Computed values

Task: estimate the PBE result for a neutral P interstitial in Ga4AsPSb2 [Pm] (32-atom cell, from the pure elements).
Answer: formation energy 1.8 eV

Task: estimate the r2SCAN result for a neutral Zn vacancy defect in cubic ZnPb [Pm-3m] (32-atom supercell, Pb-rich conditions) (remark: doubtful: it includes the strain energy of another functional's geometry).
Answer: formation energy -0.1 eV